{"compound": "sublimation 1/2 Li2(hmds)2(C4H10O)2(s) → LiC10H28NOSi2(g) (C4H10O has SMILES CCOCC)", "system": "molecular solid, space group: P-4n2, formula units per primitive cell: 2", "method": "r2SCAN+rVV10//rev-vdW-DF2", "remark": "the same calculation in rev-vdW-DF2 missed its lab check on differences between like compounds", "static-lattice sublimation energy [kJ mol⁻¹]": 161.6, "ΔH_sub(298 K) estimated as ΔE_static − 2RT [kJ mol⁻¹]": 156.6}
{"compound": "sublimation In2(NMe2)4(Me)2(s) → In2(NMe2)4(Me)2(g)", "system": "disordered molecular solid treated as ordered, P21/c symmetry, primitive cell of 4 formula units, packing assumed from the corresponding gallium compound", "method": "r2SCAN-D4//rev-vdW-DF2", "remark": "the same calculation in rev-vdW-DF2 missed its lab check on differences between like compounds; the real compound may be bridged, and far less volatile", "static-lattice sublimation energy [kJ mol⁻¹]": 107.9, "ΔH_sub(298 K) estimated as ΔE_static − 2RT [kJ mol⁻¹]": 102.9, "D4 dispersion contribution to the static sublimation energy [kJ mol⁻¹]": 67.7}